compound	system	functional	remark	ΔE<sub>B</sub>(Hf 4f7/2) relative to the substrate line [eV]	initial-state part of BE(Hf 4f7/2) − BE(substrate Hf 4f7/2) [eV]	final-state contribution to the Hf 4f7/2 core-level shift relative to the substrate peak [eV]
amorphous HfO2 with 6.7 OH per nm²	surface Hf atom (bonded to 7 O, and to F of the adsorbate; 1.6 Å below the adsorbate-free surface's top heavy atom) beside intact adsorbed SiF2, coverage 0.84 per nm²	r2SCAN ΔSCF on r2SCAN+rVV10 geometries	its lab check passed, but had no case like this; one small patch, and a learned potential made the glass; less sure for a transition metal in a compound	1.00	0.77	0.23